Formula, System, Theory, Remark, Result
In-Zn-O in the amorphous phase (In:Zn at. ratio 1:5), "O atom (bonded to 1 In and 3 Zn; 3.88 Å from the defect) (the higher in coupling of 2 such) at interstitial H (charge +1; as a hydroxyl; nearest metals Zn at 2.3 Å, Zn at 2.4 Å, Zn at 2.8 Å, Zn at 2.8 Å and Zn at 2.8 Å)", LAK on r2SCAN geometries, "such values missed their lab check; a learned potential made the glass; the sign means little, as η is near 1", ¹⁷O quadrupolar coupling constant C_Q -1.12 MHz
"In-Ga-Zn oxide (amorphous, 3:1:1 metal atomic ratio)", "O atom (bonded to 1 In, 1 Ga and 1 Zn; 2.81 Å from the defect) at an O vacancy holding one H (charge -1; as H on metal; the missing O was bonded to 2 In and 2 Zn; nearest metals Zn at 1.7 Å, In at 1.9 Å, Zn at 2.2 Å, In at 2.4 Å and Zn at 3.3 Å)", r2SCAN, "such values missed their lab check; a learned potential made the glass; it may ionize in a larger cell; metals trap two of the electrons, and in HSE06 such forms are almost never as stable as charge +1; the sign means little, as η is near 1", ¹⁷O quadrupolar coupling constant C_Q 3.01 MHz; asymmetry parameter of the nuclear quadrupole interaction 0.91
In-Ga-O in the amorphous phase (In:Ga at. ratio 1:5), "O atom (bonded to 1 In and 3 Ga at 1.92 to 2.27 Å), defect-free, quenched sample 7", r2SCAN with semicore states, such values missed their lab check; a learned potential made the glass, ¹⁷O quadrupolar coupling constant C_Q -1.89 MHz
amorphous In-Ga-Zn oxide (In:Ga:Zn = 1:4:1), "O atom (bonded to 3 Ga; 2.77 Å from the defect) at an O vacancy holding one H (charge -1; as H on metal; the missing O was bonded to 2 Ga and 1 Zn; nearest metals Zn at 1.6 Å, Ga at 1.7 Å, Ga at 1.9 Å, Ga at 3.2 Å and Ga at 3.2 Å)", LAK on r2SCAN geometries, "such values missed their lab check; a learned potential made the glass; metals trap two of the electrons, and in HSE06 such forms are almost never as stable as charge +1", ¹⁷O quadrupolar coupling constant C_Q 5.75 MHz
Ga-Zn-O in the amorphous phase (Ga:Zn at. ratio 1:5), "O atom (neighbours Ga at 1.80 Å (which has 3 O), Ga at 1.86 Å (4 O), Zn at 1.99 Å (4 O); 2.76 Å from the defect) at an O vacancy (charge +2; the missing O was bonded to 2 Ga and 1 Zn; nearest metals Ga at 2.1 Å, Zn at 2.6 Å, Zn at 3.0 Å, Ga at 3.3 Å and Zn at 3.4 Å)", HSE06 on r2SCAN geometries, such values missed their lab check; a learned potential made the glass, ¹⁷O quadrupolar coupling constant C_Q 5.52 MHz; asymmetry parameter of the nuclear quadrupole interaction 0.53
"In-Ga-Zn oxide (amorphous, 2:3:1 metal atomic ratio)", "O atom (neighbours Ga at 1.83 Å (which has 4 O), Zn at 1.95 Å (4 O), Zn at 1.98 Å (4 O); 2.85 Å from the defect) at an O vacancy with one H 3.9 Å away (charge -1; as H on metal; the missing O was bonded to 1 In, 2 Ga and 1 Zn; the metals nearest to the vacant site are Zn at 1.5 Å, Ga at 1.8 Å, Ga at 2.1 Å, Zn at 2.6 Å and In at 3.6 Å)", r2SCAN, "such values missed their lab check; a learned potential made the glass; metals trap two of the electrons, and in HSE06 such forms are almost never as stable as charge +1", ¹⁷O quadrupolar coupling constant C_Q 5.27 MHz; asymmetry parameter of the nuclear quadrupole interaction 0.21
amorphous Ga-Zn oxide (Ga:Zn = 1:1), "O atom (bonded to 1 Ga and 2 Zn; 3.11 Å from the defect) at an O vacancy holding one H (charge +1; as H on metal; the missing O was bonded to 1 Ga and 2 Zn; nearest metals Ga at 1.7 Å, Zn at 2.0 Å, Zn at 2.2 Å, Zn at 2.9 Å and Zn at 3.8 Å)", r2SCAN, such values missed their lab check; a learned potential made the glass, ¹⁷O quadrupolar coupling constant C_Q 3.61 MHz; asymmetry parameter of the nuclear quadrupole interaction 0.50
In-Zn-O in the amorphous phase (In:Zn at. ratio 5:1), "O atom (bonded to 3 In; 3.28 Å from the defect) at an O vacancy (charge 0; the missing O was bonded to 4 In; nearest metals In at 1.9 Å, In at 1.9 Å, In at 2.3 Å, In at 2.4 Å and In at 3.8 Å)", HSE06 on r2SCAN geometries, such values missed their lab check; a learned potential made the glass; it may ionize in a larger cell, ¹⁷O quadrupolar coupling constant C_Q 4.46 MHz
Ga-Zn-O in the amorphous phase (Ga:Zn at. ratio 2:1), "O atom (bonded to 3 Ga; 3.29 Å from the defect) at an O vacancy holding two H (charge +2; as one H on metal and a hydroxyl; the missing O was bonded to 2 Ga and 2 Zn; nearest metals Ga at 1.9 Å, Zn at 1.9 Å, Ga at 2.4 Å, Zn at 2.5 Å and Zn at 3.3 Å)", r2SCAN, such values missed their lab check; a learned potential made the glass, ¹⁷O quadrupolar coupling constant C_Q 7.33 MHz; asymmetry parameter of the nuclear quadrupole interaction 0.39
Ga-Zn-O in the amorphous phase (Ga:Zn at. ratio 5:1), "O atom (bonded to 3 Ga; 2.51 Å from the defect) at interstitial H (charge -1; as a hydroxyl; nearest metals Ga at 2.5 Å, Zn at 2.6 Å, Ga at 2.7 Å, Zn at 2.8 Å and Ga at 3.0 Å)", r2SCAN, such values missed their lab check; a learned potential made the glass; metals trap two of the electrons, ¹⁷O quadrupolar coupling constant C_Q 6.28 MHz; asymmetry parameter of the nuclear quadrupole interaction 0.36
In-Ga-O in the amorphous phase (In:Ga at. ratio 1:2), "O atom (bonded to 1 In and 3 Ga at 1.88 to 2.53 Å), defect-free, quenched sample 8", LAK on r2SCAN geometries, such values missed their lab check; a learned potential made the glass, ¹⁷O quadrupolar coupling constant C_Q 3.27 MHz
amorphous In-Ga-Zn oxide (In:Ga:Zn = 1:3:6), "O atom (bonded to 2 In and 1 Zn; to 2 In and 2 Zn without the defect; 3.99 Å from the defect) at an O vacancy holding one H (charge -1; as H on metal; the missing O was bonded to 1 In, 1 Ga and 2 Zn; nearest metals Zn at 1.9 Å, Zn at 2.0 Å, Ga at 2.0 Å, In at 2.2 Å and Zn at 2.8 Å)", HSE06 on r2SCAN geometries, "such values missed their lab check; a learned potential made the glass; it may ionize in a larger cell; metals trap two of the electrons, and in HSE06 such forms are almost never as stable as charge +1; the sign means little, as η is near 1", ¹⁷O quadrupolar coupling constant C_Q 5.40 MHz
"In-Ga-Zn oxide (amorphous, 2:1:3 metal atomic ratio)", "O atom (bonded to 4 Zn; 3.61 Å from the defect) at an O vacancy (charge +2; the missing O was bonded to 2 Ga and 1 Zn; nearest metals Ga at 1.4 Å, Zn at 2.2 Å, Ga at 2.5 Å, Zn at 2.7 Å and Zn at 2.8 Å)", HSE06 on r2SCAN geometries, such values missed their lab check; a learned potential made the glass; includes a lasting rearrangement of the glass, ¹⁷O quadrupolar coupling constant C_Q -2.79 MHz
InGaZnO4 (amorphous), "O atom (bonded to 1 In, 1 Ga and 3 Zn; 2.65 Å from the defect) at an O vacancy holding one H (charge -1; as H on metal; the missing O was bonded to 1 Ga and 3 Zn; nearest metals Zn at 1.6 Å, Zn at 1.8 Å, Ga at 1.9 Å, Zn at 2.0 Å and In at 3.4 Å)", LAK on r2SCAN geometries, "such values missed their lab check; a learned potential made the glass; metals trap two of the electrons, and in HSE06 such forms are almost never as stable as charge +1", ¹⁷O quadrupolar coupling constant C_Q -2.23 MHz
In-Ga-O in the amorphous phase (In:Ga at. ratio 2:1), "O atom (bonded to 4 In; to 3 In without the defect; 2.67 Å from the defect) at an O vacancy holding two H (charge 0; as two H on metals; the missing O was bonded to 2 In and 1 Ga; nearest metals Ga at 1.9 Å, In at 2.0 Å, In at 2.1 Å, In at 3.4 Å and In at 3.8 Å)", LAK on r2SCAN geometries, such values missed their lab check; a learned potential made the glass; the structure isn't a minimum in HSE06; includes a lasting rearrangement of the glass, ¹⁷O quadrupolar coupling constant C_Q 2.26 MHz
"In-Ga-Zn oxide (amorphous, 1:1:2 metal atomic ratio)", "O atom (bonded to 1 In and 3 Zn; 2.98 Å from the defect) at an O vacancy holding two H (charge +2; as one H on metal and a hydroxyl; the missing O was bonded to 1 Ga and 2 Zn; nearest metals Ga at 1.9 Å, Zn at 2.0 Å, Zn at 2.5 Å, Ga at 3.3 Å and Zn at 3.4 Å)", LAK on r2SCAN geometries, "such values missed their lab check; a learned potential made the glass; the sign means little, as η is near 1", ¹⁷O quadrupolar coupling constant C_Q -1.99 MHz
amorphous In-Ga-Zn oxide (In:Ga:Zn = 3:2:1), "O atom (bonded to 2 In and 1 Ga; to 3 In and 1 Ga without the defect; 2.85 Å from the defect) at an O vacancy (charge +2; the missing O was bonded to 1 In, 1 Ga and 1 Zn; nearest metals In at 2.2 Å, Ga at 2.5 Å, Zn at 2.7 Å, Zn at 2.7 Å and In at 3.5 Å)", LAK on r2SCAN geometries, such values missed their lab check; a learned potential made the glass, ¹⁷O quadrupolar coupling constant C_Q 2.76 MHz
In2O3 (amorphous), "O atom (bonded to 4 In; 3.91 Å from the defect) at interstitial H (charge +1; as a hydroxyl; nearest metals In at 2.4 Å, In at 2.4 Å, In at 2.5 Å, In at 2.7 Å and In at 3.5 Å)", r2SCAN, such values missed their lab check; a learned potential made the glass; the structure isn't a minimum in HSE06, ¹⁷O quadrupolar coupling constant C_Q -1.47 MHz; asymmetry parameter of the nuclear quadrupole interaction 0.84
amorphous In-Ga-Zn oxide (In:Ga:Zn = 2:1:1), "O atom (bonded to 3 In and 1 Ga; to 3 In, 1 Ga and 1 Zn without the defect; 3.53 Å from the defect) at an O vacancy holding two H (charge +2; as one H on metal and a hydroxyl; the missing O was bonded to 1 In, 2 Ga and 1 Zn; nearest metals Ga at 1.7 Å, Zn at 2.0 Å, In at 2.2 Å, Ga at 2.9 Å and In at 3.8 Å)", LAK on r2SCAN geometries, such values missed their lab check; a learned potential made the glass, ¹⁷O quadrupolar coupling constant C_Q 2.07 MHz
Ga-Zn-O in the amorphous phase (Ga:Zn at. ratio 1:2), "O atom (bonded to 4 Zn; 3.15 Å from the defect) at interstitial H (charge -1; as a hydroxyl; nearest metals Zn at 2.4 Å, Zn at 2.4 Å, Zn at 2.4 Å, Zn at 2.7 Å and Ga at 2.9 Å)", r2SCAN, "such values missed their lab check; a learned potential made the glass; it may ionize in a larger cell; metals trap two of the electrons, and in HSE06 such forms are almost never as stable as charge +1; includes a lasting rearrangement of the glass", ¹⁷O quadrupolar coupling constant C_Q -2.98 MHz; asymmetry parameter of the nuclear quadrupole interaction 0.59
Ga2O3 (amorphous), "O atom (bonded to 4 Ga; 2.90 Å from the defect) at an O vacancy (charge +2; the missing O was bonded to 3 Ga; nearest metals Ga at 1.6 Å, Ga at 2.1 Å, Ga at 2.2 Å, Ga at 3.1 Å and Ga at 3.3 Å)", r2SCAN, such values missed their lab check; a learned potential made the glass; includes a lasting rearrangement of the glass, ¹⁷O quadrupolar coupling constant C_Q 1.68 MHz; asymmetry parameter of the nuclear quadrupole interaction 0.67
In-Zn-O in the amorphous phase (In:Zn at. ratio 1:3), "O atom (bonded to 1 In and 3 Zn; 2.95 Å from the defect) at an O vacancy (charge +2; the missing O was bonded to 2 In and 1 Zn; nearest metals In at 2.4 Å, In at 2.4 Å, Zn at 2.7 Å, Zn at 3.0 Å and Zn at 3.4 Å)", r2SCAN, such values missed their lab check; a learned potential made the glass, ¹⁷O quadrupolar coupling constant C_Q -3.59 MHz; asymmetry parameter of the nuclear quadrupole interaction 0.52
In-Ga-O in the amorphous phase (In:Ga at. ratio 1:1), "O atom (bonded to 3 Ga at 1.86 to 2.02 Å), defect-free, quenched sample 5", r2SCAN with semicore states, such values missed their lab check; a learned potential made the glass, ¹⁷O quadrupolar coupling constant C_Q 4.58 MHz
In-Zn-O in the amorphous phase (In:Zn at. ratio 2:1), "O atom (bonded to 3 In and 1 Zn at 1.93 to 2.20 Å), defect-free, quenched sample 3", LAK on r2SCAN geometries, such values missed their lab check; a learned potential made the glass, ¹⁷O quadrupolar coupling constant C_Q -2.80 MHz
"In-Ga-Zn oxide (amorphous, 2:1:2 metal atomic ratio)", "O atom (bonded to 2 In, 1 Ga and 1 Zn at 1.85 to 2.30 Å), defect-free, quenched sample 5", r2SCAN with semicore states, such values missed their lab check; a learned potential made the glass, ¹⁷O quadrupolar coupling constant C_Q -3.49 MHz
In-Ga-O in the amorphous phase (In:Ga at. ratio 3:1), "O atom (bonded to 3 In and 1 Ga at 1.97 to 2.34 Å), defect-free, quenched sample 8", LAK on r2SCAN geometries, "such values missed their lab check; a learned potential made the glass; the sign means little, as η is near 1", ¹⁷O quadrupolar coupling constant C_Q 1.92 MHz
"In-Ga-Zn oxide (amorphous, 3:1:2 metal atomic ratio)", "O atom (bonded to 1 In, 2 Ga and 1 Zn; 2.39 Å from the defect) at an O vacancy with one H 2.8 Å away (charge -1; as H on metal; the missing O was bonded to 2 In, 1 Ga and 1 Zn; the metals nearest to the vacant site are In at 1.5 Å, In at 2.1 Å, Zn at 2.2 Å, Ga at 2.2 Å and Ga at 3.4 Å)", LAK on r2SCAN geometries, "such values missed their lab check; a learned potential made the glass; metals trap two of the electrons, and in HSE06 such forms are almost never as stable as charge +1; the sign means little, as η is near 1", ¹⁷O quadrupolar coupling constant C_Q 2.42 MHz